crystal  symmetry  method  result  measured
Rb2TcI6  Fm-3m  r²SCAN+rVV10  largest atomic magnetic moment 2.35 Bohr magnetons; volume magnetization μ_0M 0.00 T; energetic preference for ferromagnetism over the lowest-lying alternative ordering -16 meV per magnetic atom  -
KCuCrSe3  Cmcm  DFT-PBE  magnetization M 0.40 μB per atom  -
CdSiP2  I-42d  evGW0 from r²SCAN  minimum vertical QP gap in eigenvalue-only self-consistent GW with fixed W (evGW0) 2.24 eV  smallest direct gap = 2.71 eV (300 K, reflectance spectra)
Mn2Ni4GaGe  P4/mmm, #123  DFT-r2SCAN  average volume per atom 12.0 Å³/atom  -
Ba2CaUO6  Fm-3m, #225  r²SCAN+U  bulk modulus B_0 106 GPa  -
AgHg(SeO4)2  P-1, #2  DFT-r2SCAN  average volume per atom 14.1 Å³/atom  -
K2O2  Cmce  DFT-r2SCAN  calculated smallest direct band-gap energy E_g,dir 3.02 eV  -
LuAgTe2  P3m1, #156  r²SCAN+rVV10  theoretical density 7.36 g/cm^3; energy above the lowest-energy combination of other phases 40 meV/atom; E_coh per atom 4.15 eV/atom  density = 8.06 g/cm³ (trigonal, CuScS2 type, X-ray)
TlSbO2  C2/c  vdW-DF-cx  enthalpy of formation -1.11 eV/atom  -
SrMnPF  P4/nmm, #129  DFT-r2SCAN  average volume per atom 18.3 Å³/atom  -
MnThI6  R3  r²SCAN+rVV10  enthalpy of formation -1.16 eV/atom  -
Ba2CoO3(O2)  Cmcm, #63  r²SCAN+U  magnetization M 0.12 μB per atom  -